Computed values

Formula & Symmetry & System & Theory & Remark & Result \\
\hline
GaN(0001), with NH2 on three in four of the top Ga atoms and NH3 on the rest & - & etch step *Ga + *NH2 + HF(g) + HF(g) → *Ga-F + HF(g) + NH3(g) (HF turning NH2 into NH3, with a second HF as the proton's relay), 1.05 nm² cell & transition-state theory on HSE06-D3(BJ)//r2SCAN+rVV10 & not checked against measurements; a barrierless path may exist; a higher saddle may lie on the way; the polar slab has an unscreened field; the saddle covers only a later part of the step & log10 of the rate constant of crossing the barrier in s⁻¹ (from the start of the path, 25 °C) -12.5; log10 of the rate constant of crossing the barrier in s⁻¹ (from the start of the path, 250 °C) -1.8; log10 of the rate constant of crossing the barrier in s⁻¹ (from the start of the path, 600 °C) 3.9 \\
amorphous In-Ga-O with In:Ga = 2:1 & - & O atom (neighbours In at 2.11 Å (which has 5 O), In at 2.12 Å (6 O), In at 2.29 Å (5 O), In at 2.57 Å (6 O); 2.57 Å from the defect) at an O vacancy (charge 0; the missing O was bonded to 3 In; nearest metals In at 1.6 Å, In at 1.9 Å, In at 2.3 Å, In at 3.3 Å and In at 3.5 Å) & HSE06 on r2SCAN geometries & such values missed their lab check; a learned potential made the glass & quadrupole coupling C_Q of ¹⁷O -3.67 MHz; field-gradient asymmetry η 0.50 \\
CpAl(N(CH₃)₂)2 on Al/Ru-terminated RuAl(110) & - & - & rev-vdW-DF2 & an adsorbate's ring lies on the surface, and has nearly left its metal & zero-point energy change on adsorption 0.04 eV; work function change on adsorption (one adsorbate per 1.77 nm²) -0.86 eV; highest harmonic wavenumber of the adsorbate 3083 cm-1 \\
a free-standing (001) film of 6 cation layers cut from polar orthorhombic (Pca21) ZrO2 & - & polar axis c, 1×2 cell, with 2 × (OH⁻ added on the positive face and H⁺ added on the negative face), doped with 1 Y for Zr and 1 interstitial H per 53 Å² cell, dopants in the outermost cation layer at the polarization's negative face & r2SCAN on r2SCAN+rVV10 geometries & not checked against measurements; sensitive to the arrangement of H & change on doping in the vacuum-level step (polarization's positive face minus polarization's negative face) 0.01 eV \\
Al₇BN₈ & Cm & tungsten on the boron site (W_B), an ordered alloy, with the pure elements as reservoirs & rev-vdW-DF2 with HSE06 band edges & not checked against measurements & formation energy with Fermi level in mid gap 2.67 eV; most stable charge with Fermi level in mid gap 1 e \\
amorphous In-Zn-O with In:Zn = 2:1 & - & O atom (bonded to 1 In and 3 Zn at 2.00 to 2.09 Å), defect-free, quenched sample 7 & HSE06 on r2SCAN geometries & such values missed their lab check; a learned potential made the glass & quadrupole coupling C_Q of ¹⁷O 4.31 MHz \\
SiO₂(101) (α-cristobalite, 4.9 single silanols/nm²) & - & reaction O-H* + Ge(OMe)4 → O-Ge(OMe)3* + MeOH (first ligand exchange), 1.63 nm² cell & r2SCAN+rVV10 & - & H-O distance at the transition state (a bond that the reaction forms) 1.20 Å; Ge-O distance at the transition state (a bond that the reaction forms) 2.04 Å; O-H distance at the transition state (a bond that the reaction breaks) 1.22 Å; Ge-O distance at the transition state (a bond that the reaction breaks) 1.89 Å; lower bound on the transition state's imaginary frequency 777 cm-1 \\
InSb:Be (F-43m, N_Be = 9.0×10²⁰ cm⁻³, 6.25% of In sites) & - & periodic array of neutral dopants, at the undoped r2SCAN+rVV10 lattice, no spin-orbit coupling & TASK on r2SCAN geometries & not checked against measurements & Fermi level below the valence band edge (undoped host with as many holes in jellium) 0.322 eV \\
Mo(C₆H₆)₂→Si₂Cl₆→H₂ thermal ALD of MoSi₂ on Mo/Si-terminated tetragonal MoSi₂ (110) & - & doses: 10 Pa for 2 s then 100 Pa for 10 s then 100 Pa for 10 s, with 5 s purges & a mean-field microkinetic model on r2SCAN+rVV10//rev-vdW-DF2 (worse than guessing on published processes) & this model missed its lab check; the model has no sink for the precursor's carbon, so any that stays limits growth; some by-products' volatility is assumed & lowest temperature of the ALD window (scanned from 50 to 400 °C) 225 °C \\
4H-SiC & P6₃mc & carbon–gallium complex (C_Si–Ga_Si), 4H polytype, charge -1, on the Si site with 4 C at 1.89 to 1.90 Å and the Si site with 4 C at 1.88 to 1.89 Å & r²SCAN & - & Bader charge of C (one atom 3.1 Å from the defect's centre, the higher in value of 2 sorts there) -2.06 e; Bader charge of Si (mean over 2 atoms 3.5 Å from the defect's centre) 2.77 e; Bader charge of Si (one atom 3.9 Å from the defect's centre) 2.79 e; Bader charge of Si (mean over 2 atoms 4.0 Å from the defect's centre) 2.74 e; Bader charge of Si (one atom 4.1 Å from the defect's centre) 2.77 e; Bader charge of Si (one atom 4.5 Å from the defect's centre) 2.74 e \\
rock salt MgO & - & aluminum–nitrogen complex (Al_Mg–N_O), charge +1, spin 1/2, about C2v symmetry & HSE06 & - & net spin on all the Al atoms -0.01 electrons; net spin on all the Mg atoms 0.06 electrons; net spin on all the N atoms 0.78 electrons; net spin on all the O atoms 0.16 electrons \\
a-InGaZnO (In:Ga:Zn = 1:4:1) & - & O atom (neighbours Ga at 1.91 Å (which has 3 O), In at 2.10 Å (5 O), In at 2.14 Å (6 O); 2.6 Å from the defect) at an O vacancy with one H 2.2 Å away (charge 0; as H on metal; the missing O was bonded to 3 Ga; the metals nearest to the vacant site are Ga at 1.6 Å, Ga at 1.7 Å, Ga at 2.4 Å, Ga at 3.7 Å and Ga at 3.7 Å) & r²SCAN & a learned potential made the glass; this form is never the stable one in HSE06 & net s spin on the atom (in its PAW sphere) 0.000 electrons; net p spin on the atom (in its PAW sphere) 0.018 electrons \\
reaction MoH2Cp2* + O* → MoH2(cyclo[CCHCHCHCH])(Cp)* + OH* on Mo(110) & - & - & rev-vdW-DF2 & this method puts whole depositions too far uphill; an adsorbate's ring lies on the surface, and has nearly left its metal & reaction energy (each species adsorbed separately) 0.38 eV \\
ligand exchange reaction [Sn(C₃H₄N₂)(H₂O)₃]²⁺ + C₃H₄N₂ → [Sn(C₃H₄N₂)₂(H₂O)₂]²⁺ + H₂O in water & - & ligand, in any protonation state: imidazole & PBE0-D3(BJ)/SMD//B3LYP-D4 with no outer waters & the same calculation in ωB97M-V/SMD missed its lab check; the method's mean absolute error on like measurements is 10.0 log units & log10 of the binding constant at 25 °C 4.0 \\
Re_3/Ge(100)-p(2×2), clean, asymmetric dimers & - & lowest form found, including any reaction with the surface & r2SCAN+rVV10 & may include a change of the surface itself; an atom lies within the surface; the lowest form lies wholly beneath the top layer; it reacts with the surface, and a lower structure may well be missing & shortest Re-Re distance within the cluster 2.48 Å; shortest distance to a surface Ge atom 2.44 Å; net Bader charge on the cluster -0.08 e; net Hirshfeld spin moment on the cluster 0.6 μB; adhesion energy against the free cluster frozen in this shape (positive if bound) 14.84 eV \\
monoclinic HfO2 & P21/c & Mg on Hf's site next to interstitial Cu, charge 0, spin 1/2, about C1 symmetry, nucleus: O with 1 Cu at 1.93 Å and 3 Hf at 2.12 to 2.19 Å, 1.93 Å from the atom with the most spin & HSE06 & - & principal ¹⁷O hyperfine value (smallest in size) -15.8 MHz; principal ¹⁷O hyperfine value (middle in size) -16.0 MHz; principal ¹⁷O hyperfine value (largest in size) -59.4 MHz; core-polarization part of the isotropic ¹⁷O hyperfine coupling 11.4 MHz \\